Compound	Symmetry	Case	Method	Result
rutile GeO2	-	Ga atom occupying a Ge lattice site, in the q = -1 charge state	PBEsol	Ga–O interatomic distance (4 closest O neighbours) 1.95 Å; longitudinal force constant ΦL(Ga–O) for the 4 O atoms nearest to Ga 5.8 eV/Å²; 5th to 6th shortest Ga–O interatomic distance 1.97 Å; bond-stretching force constant k between Ga and its 5th through 6th closest O atoms 4.3 eV/Å²
wurtzite BeO	-	Ga atom occupying a Be lattice site, in the q = +1 charge state	PBEsol	Ga–O interatomic distance (3 closest O neighbours) 1.80 Å; longitudinal force constant ΦL(Ga–O) for the 3 O atoms nearest to Ga 16.6 eV/Å²; separation between gallium and its 4th closest neighboring oxygen atom 1.82 Å; Ga–O stretching force constant for the 4th nearest O atom 14.8 eV/Å²
monoclinic Ga2O3	-	Ga tetrahedral site	PBEsol	Ga–O interatomic distance (3 closest O neighbours) 1.84 Å; longitudinal force constant ΦL(Ga–O) for the 3 O atoms nearest to Ga 12.2 eV/Å²; separation between gallium and its 4th closest neighboring oxygen atom 1.87 Å; Ga–O stretching force constant for the 4th nearest O atom 9.6 eV/Å²
wurtzite ZnO	P63mc	Ga on Zn's site, charge +1	HSE06	Ga–O interatomic distance (4 closest O neighbours) 1.87 Å; longitudinal force constant ΦL(Ga–O) for the 4 O atoms nearest to Ga 10.2 eV/Å²
alpha-Al2O3	-	Ga atom occupying an Al lattice site, electrically neutral	r²SCAN	Ga–O interatomic distance (3 closest O neighbours) 1.90 Å; longitudinal force constant ΦL(Ga–O) for the 3 O atoms nearest to Ga 9.1 eV/Å²; 4th to 6th shortest Ga–O interatomic distance 2.05 Å; bond-stretching force constant k between Ga and its 4th through 6th closest O atoms 2.3 eV/Å²
rhombohedral ZnInGaO4	R3m, no. 160	ordered structure model	PBEsol	Ga–O interatomic distance (3 closest O neighbours) 1.91 Å; longitudinal force constant ΦL(Ga–O) for the 3 O atoms nearest to Ga 6.9 eV/Å²; separation between gallium and its 4th closest neighboring oxygen atom 1.96 Å; Ga–O stretching force constant for the 4th nearest O atom 5.1 eV/Å²; separation between gallium and its 5th closest neighboring oxygen atom 1.97 Å; Ga–O stretching force constant for the 5th nearest O atom 4.8 eV/Å²
cubic MgO	Fm-3m, no. 225	Ga atom occupying a Mg lattice site, in the q = +1 charge state	HSE06	Ga–O interatomic distance (6 closest O neighbours) 2.03 Å; longitudinal force constant ΦL(Ga–O) for the 6 O atoms nearest to Ga 2.1 eV/Å²